| Compound | Method | Remark | Adatom adsorption energy, E_ads = E(slab+atom) − E(slab) − E(atom) [eV] |
|---|---|---|---|
| single W adatom on the Mo_0.75Zr_0.25 top layer of Mo(110) | r2SCAN+rVV10 | this method missed its lab check on metal adatoms; the added element's arrangement is assumed | -6.599 |
| a single Mo adatom on Al(111) with Ti in a quarter of its top layer | RPBE | the same calculation in r2SCAN+rVV10 missed its lab check on metal adatoms; the added element's arrangement is assumed | -2.709 |